First-principles data

* D022 Al3Nb, -1% axial strain in the [100] direction: HSE06 density of states within about 0.2 eV of the Fermi level 0.115 states/eV per atom, energy relative to the unstrained cell 1.121 meV/atom, uniaxial stress, positive in tension -2.309 GPa
* Ge2SiC [P-4m2], +2.25% uniaxial strain along [110], other dimensions held: LDA density of states within about 0.2 eV of the Fermi level 0.064 states/eV per atom, energy relative to the unstrained cell 4.384 meV/atom, uniaxial stress, positive in tension 4.233 GPa
* InPt2Zn [Pmm2, No. 25], with the lattice vectors of MgPt2In: PBEsol density of states within about 0.2 eV of the Fermi level 0.287 states/eV per atom, mean Fermi velocity 10.22 10⁵ m/s
* Zn2RhBa [R-3m, No. 166]: BEEF-vdW density of states within about 0.2 eV of the Fermi level 0.523 states/eV per atom
* AlSrO3 [Pm-3m, No. 221], shear strain of +1.5% between the [110] and [001] directions: AM05 density of states within about 0.2 eV of the Fermi level 0.763 states/eV per atom, energy relative to the unstrained cell 0.497 meV/atom, shear stress 0.999 GPa
* WNbTa2C2 [P3m1, No. 156]: rSCAN density of states within about 0.2 eV of the Fermi level 0.310 states/eV per atom
* TiNiCuIn [F-43m]: rSCAN density of states within about 0.2 eV of the Fermi level 0.480 states/eV per atom, mean Fermi velocity 3.375 10⁵ m/s
* CdPd [Pm-3m, No. 221], with the lattice vectors of PdIn: HSEsol density of states within about 0.2 eV of the Fermi level 0.343 states/eV per atom
* Pt5Mn [Cmmm, No. 65]: r²SCAN density of states within about 0.2 eV of the Fermi level 0.799 states/eV per atom, spin polarisation near the Fermi level 19.99 %, largest spin moment on one atom 4.164 μB
* Sc2HfCu [P4/mmm], +1% uniaxial strain along [001]: r²SCAN density of states within about 0.2 eV of the Fermi level 1.020 states/eV per atom, mean Fermi velocity 2.857 10⁵ m/s, energy relative to the unstrained cell 0.543 meV/atom, uniaxial stress, positive in tension 0.961 GPa
* Cu3PtSr2 [R-3m, No. 166]: r²SCAN density of states within about 0.2 eV of the Fermi level 0.479 states/eV per atom, Drude plasma energy (mean over directions) 3.141 eV, Drude plasma energy (in the basal plane) 2.763 eV, Drude plasma energy (along c) 3.786 eV, resistivity times mean free path, ρλ (mean over directions) 22.64 10⁻¹⁶ Ω m², resistivity times mean free path, ρλ (in the basal plane) 27.22 10⁻¹⁶ Ω m²
* Hf2ZnN [R-3m]: PBEsol density of states within about 0.2 eV of the Fermi level 0.417 states/eV per atom, mean Fermi velocity 4.471 10⁵ m/s, shear modulus (Hill average) 89.68 GPa, Young's modulus (Hill average) 225.2 GPa, elastic constant C11 305.1 GPa, elastic constant C12 65.26 GPa